Computed values

formula & symmetry & system & method & remark & result \\
\hline
4H-SiC(0001) surface with each topmost Si atom capped by one H atom & - & Cl atom (in Cl3Hf; bonded to Hf; Cl-Hf 2.29 Å; one of 2 alike) of the adsorbed product of the step Si-H* + HfCl4 → Si-HfCl3* + HCl, coverage 1.02 × 10¹⁴ cm⁻² & r²SCAN+rVV10 & the product may have lower forms & vertical offset Δz from the highest non-H atom of the pre-adsorption surface 3.8 Å \\
bare Mo(110) surface & - & tricarbonyl(cycloheptatriene)molybdenum adsorbed on a full inhibitor layer of butanal (bound by butanal → C4H7O* + ½ H2; 5.9 per nm²), supercell area of 1.54 nm² & transition-state theory on r²SCAN+rVV10 & not checked against measurements; with estimated vibrations & log10 of the molecular desorption rate constant in s⁻¹ at 150 °C 12.3 \\
brookite TiO2 with 4 Ga for Ti and 2 O vacancies in 8 formula units & - & lowest-energy config. found, stress σ = 0, s.g. P21 & HSE06 on r²SCAN+rVV10 geometries & not checked against measurements; the brookite cell's phonons weren't tested & calculated band-gap energy 4.17 eV \\
bare W(110) surface & - & reaction [C5H7O2]* + Mo(cht)(CO)3 → [C5H7O2]Mo(cht)(CO)2* + CO (Mo(cht)(CO)3 = tricarbonyl(cycloheptatriene)molybdenum) at a full inhibitor layer of acetylacetone (enol) (bound by Hacac → C5H7O2* + ½ H2; 2.7 per nm²), supercell area of 1.48 nm² & r²SCAN+rVV10 & not checked against measurements & net reaction energy with reactants and products at infinite separation 2.20 eV \\
surface reaction SiHI$_2$(a) → SiHI(a) + I(a) on the Si termination of hexagonal MoSi$_2$(10$\bar{1}$1) & - & - & optB88-vdW//rev-vdW-DF2 & not checked against measurements; the surface itself rearranges; an adsorbate has partly split & energy change of the surface reaction, each species adsorbed on its own -0.70 eV \\
amorphous SiO$_2$ with 4.1 OH per 100 Å² of surface & - & reaction O-H* + WF6 → O-WF5* + HF at a full inhibitor layer of bis(dimethylamino)dimethylsilane (bound by SiMe2(NMe2)2 + H* → SiC4H12N* + C2H7N; 2.1 per nm²), less one molecule per cell,, supercell area of 1.45 nm² & rev-vdW-DF2//r²SCAN+rVV10 & not checked against measurements; one patch of a glass that a learned potential made; the reference layer relaxed to a lower form; the slab has a lower form & TS energy relative to separated reactants 0.79 eV; E$_a$ from the adsorbed state 1.11 eV; ΔE‡ shift of the TS level by the inhibitor (inhibited − uninhibited, best site on each) 0.59 eV; reaction energy to the adsorbed products, relative to the separated reactants 0.52 eV; net reaction energy with reactants and products at infinite separation 0.54 eV \\
amorphous InGaZnO$_4$ (a-InGaZnO$_4$) & - & O atom (bonded to 1 In and 3 Zn; 3.82 Å from the defect) at an O vacancy (charge +2; the missing O was bonded to 1 In, 1 Ga and 2 Zn; nearest metals Zn at 1.9 Å, Ga at 2.4 Å, Zn at 2.5 Å, In at 2.6 Å and Ga at 3.4 Å) & LAK on r²SCAN geometries & such values missed their lab check; a learned potential made the glass; includes a lasting rearrangement of the glass & ¹⁷O C_Q -1.56 MHz \\
β-N$_4$Si$_3$ & P6$_3$/m, No. 176 & V$_\text{N}$ defect, charge +2, spin 1/2, on the N site with 3 Si at a mean 1.73 Å, about Cs symmetry, nucleus: Si with 4 N at 1.72 to 1.76 Å, 2.96 Å from the atom with the most spin, mean of 4 alike & DD-PBE0 on HSE06 geometries & this charge is never the stable one & Voronoi atomic spin population ρ 0.002 electrons \\
wurtzite AlN & P63mc & Ti on Al's site next to interstitial H, charge 0, atom: N with 3 Al at 1.87 to 1.92 Å and 1 Ti at 1.94 Å, 1.9 Å from the defect & r²SCAN & - & QTAIM atomic charge of N in the ground state -2.13 e; Δq$_{Bader}$(N) relative to the pristine bulk 0.27 e \\
Co(CO)3(NO) adsorbed on amorphous HfO2 with 6.7 OH per nm² & - & coverage 0.84 per nm², intact & r²SCAN+rVV10 & one small patch, and a learned potential made the glass & net charge of the adsorbed species by Bader partitioning -0.02 e; vacuum level shift ΔE$_{vac}$ due to adsorption -0.04 eV \\
Ru(0001)-(2×2) with 0.25 ML of O in hcp sites & - & C atom (bonded to 2 F and C, and to O of the surface) of intact adsorbed hexafluorobutadiene, coverage 0.99 × 10¹⁴ cm⁻² & r²SCAN ΔSCF on r²SCAN+rVV10 geometries & its lab check passed, but had no case like this; at best metastable, as a reacted form is lower; a bond of the surface opens & C 1s binding energy (referenced to the Fermi level, calibrated to one measured line) 289.94 eV \\
Br-substituted bixbyite In$_2$O$_3$(111) (initially bare, 0.6 O nm⁻² replaced, 2 Br for each) & - & cell area 1.78 nm² & RPBE//r²SCAN+rVV10 & - & shift of the vacuum level from the unmodified surface, relative to the potential deep in the slab 0.23 eV \\